Calculations on C on O's site next to a vacancy of O in HfZrO4 in Pc (polar orthorhombic phase, Hf and Zr in alternate (001) planes, charge +1, spin 1/2, on the O site with 2 Hf and 2 Zr at a mean 2.19 Å and the O site with 2 Hf and 2 Zr at a mean 2.19 Å, about C1 symmetry, nucleus: Zr with 6 O at 2.06 to 2.28 Å and 1 C at 2.32 Å, 2.32 Å from the atom with the most spin) with PBEsol on HSE06 geometries (remark: this charge is never the stable one; the isotropic part lacks core polarization) yield an axial hyperfine parameter b of ⁹¹Zr (defined by A∥ = a + 2b) of -7.31 MHz.
Calculations on an In atom (with a share of the trapped electrons; neighbours O at 2.11, 2.20, 2.27 and 2.41 Å; nearest metal In at 2.93 Å; 3.32 Å from the defect) at interstitial H (charge -1; as a hydroxyl; nearest metals Ga at 2.5 Å, In at 2.6 Å, Ga at 2.8 Å, In at 3.2 Å and In at 3.3 Å) in amorphous oxide of In and Ga in the atomic ratio 1:1 with LAK ΔSCF on r2SCAN geometries (remark: not checked against measurements; a learned potential made the glass; metals trap two of the electrons, and in HSE06 such forms are almost never as stable as charge +1; without the cell's charged background, about 0.2 eV higher per unit of positive charge) yield an In 3d XPS binding energy shift vs. the mean over In atoms in the defect-free film of -0.30 eV.